DFT results

formula  space group  case  method  remark  result
rhombohedral MgNi4S8  No. 166  -  DFT (PBEsol)  doubtful  density of states within about 0.4 eV of the Fermi energy 0.478 states/eV per atom
hexagonal TaMoN2  No. 174  -  DFT (PBEsol)  -  density of states within about 0.4 eV of the Fermi energy 0.494 states/eV per atom; Hill-averaged shear modulus GH 116.5 GPa; Young's modulus (Voigt–Reuss–Hill average) 311.6 GPa; elastic stiffness constant C11 445.4 GPa; elastic stiffness constant C12 278.9 GPa; elastic stiffness constant C13 208.2 GPa
cubic Fe3HgC  No. 221  -  DFT (PBE)  doubtful  density of states within about 0.4 eV of the Fermi energy 1.059 states/eV per atom
hexagonal Nb2CO  No. 189  point defect Hf_Nb (next to 3 C and 3 O), 16.7% Hf  DFT (r2SCAN)  -  density of states within about 0.4 eV of the Fermi energy 0.121 states/eV per atom
TiNbGe2  Cmmm  Ta substituting for Ti, 12.5% Ta  revTPSS  -  density of states within about 0.4 eV of the Fermi energy 0.551 states/eV per atom
trigonal NbSiC2  No. 156  -  DFT (PBE)  -  density of states within about 0.4 eV of the Fermi energy 0.368 states/eV per atom
orthorhombic PdS2  No. 61  -  PBE+D3(BJ)  doubtful  density of states within about 0.4 eV of the Fermi energy 0.200 states/eV per atom
trigonal Si2CGe  No. 156  neutral point defect Cu_i, 32-atom cell  DFT (PBE)  -  density of states within about 0.4 eV of the Fermi energy 0.165 states/eV per atom
hexagonal NaBi3  No. 194  neutral point defect V_Na, 24-atom cell  rev-vdW-DF2  -  density of states within about 0.4 eV of the Fermi energy 0.398 states/eV per atom
In3P2As  P-3m1  Cd substituting for In (next to 3 As and 3 P), 8.33% Cd  LAK  -  density of states within about 0.4 eV of the Fermi energy 0.437 states/eV per atom
MgCuAl2  Cmcm  Ni substituting for Cu, 12.5% Ni  DFT (PBE)  -  density of states within about 0.4 eV of the Fermi energy 0.289 states/eV per atom
cubic TiTaNi4  No. 216  -  DFT (PBE)  -  density of states within about 0.4 eV of the Fermi energy 1.291 states/eV per atom; degree of spin polarisation around EF 7.81 %; largest local magnetic moment (spin contribution) 0.236 Bohr magnetons
trigonal ordered Sn0.5Ge0.5Se2  No. 164  -  DFT (LDA)  doubtful  density of states within about 0.4 eV of the Fermi energy 0.257 states/eV per atom
hexagonal WMo2VSe8  No. 187  neutral point defect v_Mo, 36-atom cell  DFT (PBE)  -  density of states within about 0.4 eV of the Fermi energy 0.412 states/eV per atom; degree of spin polarisation around EF -6.57 %; cell spin magnetic moment 3.099 Bohr magnetons; largest local magnetic moment (spin contribution) 1.107 Bohr magnetons
trigonal GeSiC  No. 156  -  GFN1-xTB (tight binding)  -  density of states within about 0.4 eV of the Fermi energy 0.104 states/eV per atom
ZrNi4As2  P42/mnm  -  WC  -  density of states within about 0.4 eV of the Fermi energy 0.725 states/eV per atom
cubic LiRuGa2  No. 225  point defect Ag_Li, 1 in 8  DFT (PBE)  -  density of states within about 0.4 eV of the Fermi energy 0.404 states/eV per atom
rhombohedral ordered Sn0.375Si0.125Ge0.5  No. 146  -  DFT (LDA)  -  density of states within about 0.4 eV of the Fermi energy 0.313 states/eV per atom
hexagonal CaPd5  No. 191  point defect Sr_Ca, under +1.6% of biaxial strain in the (0001) plane, 1 in 6  DFT (r2SCAN)  -  density of states within about 0.4 eV of the Fermi energy 0.781 states/eV per atom
hexagonal AuCu3  No. 187  -  PW91  -  density of states within about 0.4 eV of the Fermi energy 0.320 states/eV per atom
monoclinic Si3CGe2  No. 8  -  DFT (PBEsol)  -  density of states within about 0.4 eV of the Fermi energy 0.101 states/eV per atom
trigonal Hf4ZrNbN6  No. 156  point defect Pb_Hf (site 1 of 4), 25% Pb  DFT (PBEsol)  -  density of states within about 0.4 eV of the Fermi energy 0.290 states/eV per atom
HfTaAlC  P-3m1  -  TPSS  -  density of states within about 0.4 eV of the Fermi energy 0.323 states/eV per atom
rhombohedral ZrNbCN  No. 160  neutral point defect C_N, 28-atom cell  DFT (r2SCAN)  -  density of states within about 0.4 eV of the Fermi energy 0.301 states/eV per atom
monoclinic Ir2AgCu2Al5  No. 8  neutral point defect V_Al (next to 2 Ag, 2 Al, 3 Cu and 3 Ir), 30-atom cell  DFT (PBE)  -  density of states within about 0.4 eV of the Fermi energy 0.388 states/eV per atom
tetragonal WNi  No. 123  neutral point defect V_W, 32-atom cell  DFT (PBEsol)  -  density of states within about 0.4 eV of the Fermi energy 0.869 states/eV per atom
beta-brass (CuZn)  Pm-3m  -  DFT (PBEsol)  -  density of states within about 0.4 eV of the Fermi energy 0.253 states/eV per atom
LiAg3  I4/mmm  -  PBEsol+SOC  -  density of states within about 0.4 eV of the Fermi energy 0.278 states/eV per atom
hexagonal BaPtSb  No. 187  neutral point defect Sb_i, 24-atom cell  DFT (PBEsol)  -  density of states within about 0.4 eV of the Fermi energy 0.424 states/eV per atom
hexagonal TiB2  -  -  DFT (LDA)  -  density of states within about 0.4 eV of the Fermi energy 0.131 states/eV per atom
rhombohedral Sn2CGe  No. 160  point defect P_Ge, 25% P  DFT (PBE)  -  density of states within about 0.4 eV of the Fermi energy 0.218 states/eV per atom
TaWSe2Te2  P3m1  Br substituting for Se (next to 3 Ta), under +2% of biaxial strain in the (0001) plane, 1 in 8  rev-vdW-DF2  -  density of states within about 0.4 eV of the Fermi energy 0.278 states/eV per atom